Q: What does r²SCAN give for Sc$_2$Ti$_2$N$_3$ (C2/m)?
A: The ratio of the second-largest to the largest principal plasma energy is 0.86, the solar absorptance of a flat surface is 50 %, the visible light transmission (VLT) at 10 nm film thickness is 31 %, the plasmonic FOM (−Re ε/Im ε) at 633 nm is 0.00, the reflectance at 633 nm is 44 % and the reflectance contrast between polarisations at 633 nm is 6 points.

Q: What does r²SCAN give for Cu3AsSe2S2 (C2) (remark: only rough, in a semimetal)?
A: The ratio of the second-largest to the largest principal plasma energy is 0.98.

Task: estimate the r2SCAN+rVV10 result for Zr2Nb2C3 (R-3m).
Answer: ratio of the second-largest to the largest principal plasma energy 1, solar absorptance of a flat surface 47 %, visible light transmission (VLT) at 10 nm film thickness 27 %, plasmonic FOM (−Re ε/Im ε) at 633 nm 0.00, reflectance at 633 nm 49 % and reflectance contrast between polarisations at 633 nm 4 points

Q: What does r²SCAN give for Y$_3$Ni$_4$Ga$_4$ (Immm)?
A: The ratio of the second-largest to the largest principal plasma energy is 0.77, the solar absorptance of a flat surface is 39 %, the visible light transmission (VLT) at 10 nm film thickness is 31 %, the plasmonic FOM (−Re ε/Im ε) at 633 nm is 0.27, the reflectance at 633 nm is 55 % and the reflectance contrast between polarisations at 633 nm is 7 points.

Q: What does r²SCAN give for TaNi$_6$In (P6$_3$/mmc)?
A: The ratio of the second-largest to the largest principal plasma energy is 0.95, the solar absorptance of a flat surface is 38 %, the visible light transmission (VLT) at 10 nm film thickness is 15 %, the plasmonic FOM (−Re ε/Im ε) at 633 nm is 0.06, the reflectance at 633 nm is 63 % and the reflectance contrast between polarisations at 633 nm is 3 points.

Q: What does r2SCAN+rVV10 give for Hf$_5$Sn$_4$ (P6$_3$/mcm)?
A: The ratio of the second-largest to the largest principal plasma energy is 0.62, the solar absorptance of a flat surface is 47 %, the visible light transmission (VLT) at 10 nm film thickness is 24 %, the plasmonic FOM (−Re ε/Im ε) at 633 nm is 0.00, the reflectance at 633 nm is 52 % and the reflectance contrast between polarisations at 633 nm is 4 points.

Task: estimate the r2SCAN+rVV10 result for Bi$_2$Te (P$\bar{3}$m1) (remark: only rough, in a semimetal).
Answer: ratio of the second-largest to the largest principal plasma energy 1

Task: estimate the r²SCAN result for Hf3GaO (Cmcm).
Answer: ratio of the second-largest to the largest principal plasma energy 0.61, solar absorptance of a flat surface 46 %, visible light transmission (VLT) at 200 nm film thickness 0.00 %, plasmonic FOM (−Re ε/Im ε) at 555 nm 0.00, reflectance at 555 nm 46 % and reflectance contrast between polarisations at 555 nm 9 points

Q: What does r²SCAN give for LaGeSi (Imma)?
A: The ratio of the second-largest to the largest principal plasma energy is 0.97, the solar absorptance of a flat surface is 39 %, the visible light transmission (VLT) at 10 nm film thickness is 29 %, the plasmonic FOM (−Re ε/Im ε) at 800 nm is 0.44, the reflectance at 800 nm is 66 % and the reflectance contrast between polarisations at 800 nm is 11 points.

Q: What does r2SCAN+rVV10 give for La$_2$Te (I4/mmm)?
A: The ratio of the second-largest to the largest principal plasma energy is 1 and the solar absorptance of a flat surface is 42 %.

Q: What does r²SCAN give for Tm6Pd2Al (Immm)?
A: The ratio of the second-largest to the largest principal plasma energy is 0.84, the solar absorptance of a flat surface is 41 %, the visible light transmission (VLT) at 10 nm film thickness is 28 %, the plasmonic FOM (−Re ε/Im ε) at 633 nm is 0.28, the reflectance at 633 nm is 58 % and the reflectance contrast between polarisations at 633 nm is 7 points.

Q: What does r2SCAN+rVV10 give for Tc$_2$N (P6$_3$/mmc)?
A: The ratio of the second-largest to the largest principal plasma energy is 1, the solar absorptance of a flat surface is 41 %, the visible light transmission (VLT) at 10 nm film thickness is 14 %, the plasmonic FOM (−Re ε/Im ε) at 633 nm is 0.00, the reflectance at 633 nm is 55 % and the reflectance contrast between polarisations at 633 nm is 6 points.